First-principles data

When Bi_Ge–V_Ge in α-Ge (most stable geometry for each charge state) is calculated with HSE (remark: the spin is unsure; it may have changed its form), the transition level above the valence band top at -1% strain under uniaxial stress along [110] in the most favourable orientation (0/-1) is 0.181 eV.